First-principles data

We ran hybrid DFT (HSE06) on monoclinic Ag2S3Si (Cc) (under uniaxial strain of -3% in the [010] direction) and found that its calculated minimum vertical band gap is 2.482 eV, its strain energy Es is 3.632 meV/atom and its uniaxial tensile stress (negative in compression) is -1.724 GPa.

When orthorhombic CuSn2 (Pnnm) is calculated with DFT (PBEsol), the formation energy from the elements is 0.03 eV atom⁻¹.

When ruthenium (Ru) (under uniaxial strain of +3% in the [0001] direction) is calculated with DFT (LDA), the frequency of the lowest Γ-point optical mode (negative values denote imaginary frequencies) is 189.5 cm⁻¹.

We ran optB88-vdW on rhombohedral ordered Cs0.5Na0.5H (R3m) and found that its formation energy from the elements is -0.19 eV atom⁻¹.

We ran HSE03 on monoclinic O4WY (C2/c) (remark: doubtful: a missing or small moment may come from starting with too little spin, or none) and found that its density of electronic states g(E) within roughly 0.4 eV on either side of the Fermi level is 0.240 states/eV per atom.

We ran DD-r2SCANH on trigonal LaO6PbSb (P312) and found that its calculated bandgap energy is 4.70 eV.

We ran rev-vdW-DF2 on cubic ordered PbGe0.25Sn0.75 (P-43m) (remark: without LO-TO splitting) and found that its highest phonon wavenumber at q = 0 (without LO–TO splitting) is 157 cm⁻¹.

When CdMg4S2Te3 (Cm) is calculated with DFT (r2SCAN), the ρ is 3.727 g/cc, the mean nearest-neighbour (NN) spacing is 2.564 Å, the unit-cell parameter a is 14.51 Å, the cell length b is 4.373 Å, the unit-cell edge length c is 10.67 Å and the lattice parameter β (conventional cell) is 120.2 deg.